Calculated properties

formula & space group & system & theory & calculated E$_g$ [eV] \\
\hline
Mg$_3$PCl$_3$ & Pm$\bar{3}$m, no. 221 & - & DFT (PBEsol) & 2.28 \\
Mn$_2$YBiO$_6$ & R3, no. 146 & on the lattice of Mg2YBiO6 & hybrid DFT (HSE06) & 0.47 \\
AlB2-type zirconium diboride & P6/mmm, no. 191 & -0.8% uniaxial strain along [1-100] & hybrid DFT (HSE06) & 0.00 \\
antiperovskite Sr$_3$SnO & Pm$\bar{3}$m, no. 221 & -2.4% biaxial strain in the (001) plane & DFT (PBEsol) & 0.00 \\